AlN (space group Pnnm), wavelength: 170, thickness: 2000, diameter: 80, bias: 5, gap: HSE06, bands: semilocal by a photodiode's simulation (drift-diffusion, with HSE06's gap and AMSET on r2SCAN's bands) -> QE (λ = 170 nm) 100 %